DFT results

## copper (space group Fm-3m), germanium as a solute on the (111) face, non-reconstructed (557) slab, (100)-type close-packed steps, terraces 12.4 Å across, Ge_ad in a terrace hcp site, line density 1/(7.6 Å) parallel to the step
GGA-PBEsol results
remark: not checked against measurements; on a coarse k-mesh
E − E(adatom at its most stable terrace site): 0.00 eV